First-principles data

Formula, Space group, Case, Functional, Remark, Result
FeSi-type ruthenium monosilicide, -, Auᵢ, DFT-HSE06, a lower state may be missing; a charge may not be stable; a further charge may be stable; this method missed its lab check, most positive thermodynamically stable charge state 1 e
an O vacancy near the interface of amorphous Al2O3 on SnO(001), -, "6.0 Å into the amorphous Al2O3 from interface 1, total charge 0, reaction: the O vacancy + H2 → 2 H on its cations", RPBE, one path at one site in one model; not checked against measurements, Ea (forward) 0.55 eV; backward barrier 1.82 eV; ΔE_rxn -1.28 eV
ordered Hf₀.₅Zr₀.₅O₂, "Pc, No. 7", "F_O–Y_Zr, polar orthorhombic phase, Hf and Zr in alternate (001) planes, charge +1, spin 1/2, on the O site with 1 Hf and 2 Zr at a mean 2.11 Å, about C1 symmetry, nucleus: O with 2 Hf at 2.09 to 2.13 Å and 1 Zr at 2.19 Å, 2.7 Å from the atom with the most spin", DFT-HSE06, "a lower, rearranged state exists", Np↑ − Np↓ in the atom's PAW sphere 0.040 electrons
"α-cristobalite SiO2(101) with 4.9 single silanols per nm², then modified (OH replaced by Cl: 1.2 per nm²)", -, "recoil ejection of Si from the surface, 30.48 eV primary knock-on atom Si, 2.77 Å deeper than the outermost atom, 4 Si–O bonds to the slab, directed along the normal toward vacuum, 1.63 nm² cell, 0 K, one simulation", r2SCAN molecular dynamics, -, restoring force on Si at 35.39 fs 3.68 eV/Å; restoring force on Si at 42.57 fs 2.61 eV/Å; restoring force on Si at 53.07 fs 1.67 eV/Å; restoring force on Si at 63.57 fs 0.93 eV/Å; restoring force on Si at 75.57 fs 0.41 eV/Å
SiHCl₃* on Mo₃Si(110) (Si-terminated) with 8.9 Cl per nm² pre-adsorbed, -, surface cell area 1.35 nm², r2SCAN+rVV10//rev-vdW-DF2, the same calculation in rev-vdW-DF2 missed its lab check on clean surfaces, "adsorption energy, with more negative values meaning stronger binding -0.41 eV"
Co substituting for Al at the Σ7 (321)[-111] symmetric tilt grain boundary in CsCl-type NiAl, -, 3.26 solute atoms per nm², PBEsol + Landauer transport, the same calculation in r2SCAN missed its lab check on pure metals' clean boundaries; the functionals differ widely on the added resistance; what a magnetic solute adds depends strongly on the functional; may not be converged, specific resistance for spin-up electrons 1.45 fΩ m²; spin-down RA product 1.83 fΩ m²
ligand-exchange pathway from WH(O)Cl₃ + AlH₃ to WH₂(O)Cl₂ + AlH₂Cl in the gas phase, -, -, transition-state theory with Eckart tunneling on ωB97M-V//ωB97X-D3(BJ) (ωB97X-V for some structures), "not checked against measurements; overstated, as the saddle lies below the reactants", log10(k∞/cm³ molecule⁻¹ s⁻¹) at 100 °C -11.6; log10(k∞/cm³ molecule⁻¹ s⁻¹) at 200 °C -11.8; log10(k∞/cm³ molecule⁻¹ s⁻¹) at 300 °C -12.0; log10(k∞/cm³ molecule⁻¹ s⁻¹) at 400 °C -12.0
wurtzite zinc oxide, "P6₃mc, No. 186", "Sn_Zn, M_tot = 0 μ_B at q = +2, M_tot = 1 μ_B at q = +1", DD-r2SCAN, from an extrapolated curve; such values missed their lab check, "ΔE_rel at q = +1, initial geometry q = +2 0.41 eV; electron–phonon coupling strength (Huang–Rhys factor) in charge state +1, from the geometry of charge state +2 9.4"
elementary step MoO₂Br₂(ads) + H(ads) → MoO₂Br(ads) + HBr(ads) on the Si-terminated (110) surface of Mo₅Si₃, -, -, RPBE//rev-vdW-DF2, a much lower path may exist, Ea relative to separately adsorbed reactants 1.41 eV
the gas-phase protolysis Al(CH3)2F + HF → Al(CH3)F2 + CH4, -, -, ωB97M-V//ωB97X-D3(BJ), this method missed its lab check on activation energies, "enthalpy of activation at 298 K (singlet pathway, from separated reactants) -25.3 kJ/mol"
amorphous In-Zn-O with In:Zn = 2:1, -, "In atom (bonded to 6 O; 2.80 Å from the defect) at interstitial H (charge +1; as a hydroxyl; nearest metals Zn at 2.4 Å, In at 2.6 Å, In at 2.8 Å, In at 2.8 Å and In at 3.4 Å)", LAK on r2SCAN geometries, "such values missed their lab check, which had only other elements; a learned potential made the glass; includes a lasting rearrangement of the glass", ¹¹⁵In NMR quadrupolar coupling parameter C_Q -260 MHz
unmodified gold (111), -, "ordered monolayer of the carboxylic acid C11H5F17O2 (R-COOH → RCOO* + ½ H2, R = 1H,1H,2H,2H-perfluorodecyl), 2.75 molecules per square nanometre, with 1 in the computational cell", rev-vdW-DF2, this kind of calculation missed its lab check; without the herringbone reconstruction, "film thickness from the topmost atom of the uncoated substrate to the topmost atom of the monolayer, ignoring hydrogen 12.4 Å"